DFT results

crystal & symmetry & case & theory & formation energy [eV atom⁻¹] \\
\hline
ZnSnO2 & - & two-dimensional structure & PBE & -1.05 \\
Ga2Al2N3Sb & Pm, No. 6 & - & r²SCAN & -0.68 \\